With GGA-PBEsol, we obtain for epsilon-Ni3N a ρ(300 K) of 26.2 uOhm cm. Measurements on Ni3N (hexagonal, P6322) find a resistivity of 75 μΩ cm.